Ge3 Mn3 Mo2 (space group No. 193) | r2SCAN | Δω = ω(compressed) − ω0 of the highest Raman-active mode at 1% linear compression 15.5 cm⁻¹
InSn4Sb7 (space group P-3m1) | r2SCAN+rVV10 | ΔHf 0.00 eV atom⁻¹